{"formula": "HfTaCN", "sg": "P3m1", "xc": "DFT (PBE)", "average DOS within approximately ±0.2 eV of the Fermi level [states/eV per atom]": 0.683, "Fermi velocity averaged over the Fermi surface [10⁵ m/s]": 3.153}
{"formula": "HfN", "sg": "P6_3/mmc", "case": "under a pressure of 5 GPa, starting symmetry P63/mmc", "xc": "DFT (PBEsol)", "average DOS within approximately ±0.2 eV of the Fermi level [states/eV per atom]": 0.249}
{"formula": "WMo", "sg": "Pmmm", "case": "-3% biaxial strain in the (100) plane", "xc": "DFT (PBEsol)", "average DOS within approximately ±0.2 eV of the Fermi level [states/eV per atom]": 0.575, "energy relative to the unstrained structure [meV/atom]": 54.06, "⟨σ∥⟩ (tension positive) [GPa]": -18.76}
{"formula": "FeZnO2", "sg": "P4mm", "xc": "DFT-LDA", "remark": "doubtful", "average DOS within approximately ±0.2 eV of the Fermi level [states/eV per atom]": 0.528, "Fermi velocity averaged over the Fermi surface [10⁵ m/s]": 3.504, "spin polarization near the Fermi level [%]": -61.76, "maximum local spin moment [Bohr magnetons]": 2.285}
{"formula": "ordered Ta0.5Nb0.5P", "sg": "Pmm2", "xc": "DFT (PBE)", "remark": "doubtful", "average DOS within approximately ±0.2 eV of the Fermi level [states/eV per atom]": 0.109}
{"formula": "ZrTaN2", "sg": "P-6m2", "case": "at 2 GPa", "xc": "DFT-LDA", "average DOS within approximately ±0.2 eV of the Fermi level [states/eV per atom]": 0.358, "Fermi velocity averaged over the Fermi surface [10⁵ m/s]": 4.561}
{"formula": "LaGaGe", "sg": "P-6m2", "xc": "DFT (PBE)", "remark": "doubtful", "average DOS within approximately ±0.2 eV of the Fermi level [states/eV per atom]": 0.268}
{"formula": "Sb", "sg": "P6_3/mmc", "xc": "SCAN", "remark": "doubtful", "average DOS within approximately ±0.2 eV of the Fermi level [states/eV per atom]": 0.444}
{"formula": "GdZnTl", "sg": "P63/mmc", "case": "+1.6% biaxial strain in the (0001) plane", "xc": "DFT (PBE)", "remark": "doubtful", "average DOS within approximately ±0.2 eV of the Fermi level [states/eV per atom]": 0.589, "spin polarization near the Fermi level [%]": -29.47}
{"formula": "Ti2WCN2", "sg": "P3m1", "xc": "DFT (PBEsol)", "average DOS within approximately ±0.2 eV of the Fermi level [states/eV per atom]": 0.448}
{"formula": "B1 YAs", "xc": "DFT-LDA", "average DOS within approximately ±0.2 eV of the Fermi level [states/eV per atom]": 0.118}
{"formula": "hcp La", "sg": "P63/mmc", "case": "+1% biaxial strain in the (0001) plane", "xc": "DFT (PBE)", "average DOS within approximately ±0.2 eV of the Fermi level [states/eV per atom]": 2.053, "Fermi velocity averaged over the Fermi surface [10⁵ m/s]": 3.256, "⟨σ∥⟩ (tension positive) [GPa]": 0.454}
{"formula": "Nb2CN", "sg": "Pmm2", "case": "-1% biaxial strain in the (100) plane", "xc": "r2SCAN meta-GGA", "average DOS within approximately ±0.2 eV of the Fermi level [states/eV per atom]": 0.509, "Fermi velocity averaged over the Fermi surface [10⁵ m/s]": 3.870, "energy relative to the unstrained structure [meV/atom]": 4.914, "⟨σ∥⟩ (tension positive) [GPa]": -7.236}
{"formula": "ReWS4", "sg": "P-6m2", "xc": "PBE+D3(BJ)", "average DOS within approximately ±0.2 eV of the Fermi level [states/eV per atom]": 0.587}
{"formula": "Pd3Ge", "sg": "Fm-3m", "case": "at 15 GPa", "xc": "SCAN", "average DOS within approximately ±0.2 eV of the Fermi level [states/eV per atom]": 0.414, "Fermi velocity averaged over the Fermi surface [10⁵ m/s]": 8.081}
{"formula": "Ru", "sg": "Fm-3m", "xc": "DFT (PBEsol)", "average DOS within approximately ±0.2 eV of the Fermi level [states/eV per atom]": 1.052, "Fermi velocity averaged over the Fermi surface [10⁵ m/s]": 6.941, "isotropic shear modulus μ (Hill approximation) [GPa]": 207.7, "modulus of elasticity (Hill average) [GPa]": 518.3, "elastic stiffness constant C11 [GPa]": 524.0, "elastic stiffness constant C12 [GPa]": 252.1, "lab value": "Ru (P63/mmc): Young's modulus = 412 GPa; Ru (hcp, P63/mmc): shear modulus = 171 GPa (298 K, approximate)"}
{"formula": "WMoN2", "sg": "Pmm2", "xc": "DFT (PBE)", "average DOS within approximately ±0.2 eV of the Fermi level [states/eV per atom]": 0.532, "Fermi velocity averaged over the Fermi surface [10⁵ m/s]": 5.361, "isotropic shear modulus μ (Hill approximation) [GPa]": 132.3, "modulus of elasticity (Hill average) [GPa]": 353.1}
{"formula": "Ba2CaReS6", "sg": "I4/m", "xc": "rev-vdW-DF2", "average DOS within approximately ±0.2 eV of the Fermi level [states/eV per atom]": 0.498}
{"formula": "Sr2MnFeO6", "sg": "P4/mmm", "xc": "PBE+D2", "average DOS within approximately ±0.2 eV of the Fermi level [states/eV per atom]": 0.247, "spin polarization near the Fermi level [%]": 32.58, "maximum local spin moment [Bohr magnetons]": 2.790}
{"formula": "TiIn", "sg": "P4/mmm", "xc": "DFT-LDA", "average DOS within approximately ±0.2 eV of the Fermi level [states/eV per atom]": 0.884, "Fermi velocity averaged over the Fermi surface [10⁵ m/s]": 3.449}
{"formula": "IrTe2", "sg": "P-3m1", "xc": "DFT (PBE)", "average DOS within approximately ±0.2 eV of the Fermi level [states/eV per atom]": 0.582, "Fermi velocity averaged over the Fermi surface [10⁵ m/s]": 5.728}
{"formula": "IrPt2", "sg": "Immm", "case": "+2% isotropic strain within the (001) plane", "xc": "DFT-LDA", "remark": "doubtful: the average over energy may be far from the value at the Fermi level itself, and can even change the other way", "average DOS within approximately ±0.2 eV of the Fermi level [states/eV per atom]": 1.746}
{"formula": "GaAlNAs", "sg": "P3m1", "xc": "r2SCAN meta-GGA", "average DOS within approximately ±0.2 eV of the Fermi level [states/eV per atom]": 0.110}
{"formula": "WS2", "sg": "P-3m1", "xc": "DFT (PBEsol)", "average DOS within approximately ±0.2 eV of the Fermi level [states/eV per atom]": 0.362, "Fermi velocity averaged over the Fermi surface [10⁵ m/s]": 4.612}